Within PBEsol, the (1 0 0) face of Ag2Cu3 intermetallic in P4/mmm (slab thickness = 9.7 Å) is found to have a N(E) within ~0.2 eV of EF of 0.323 states/eV per atom.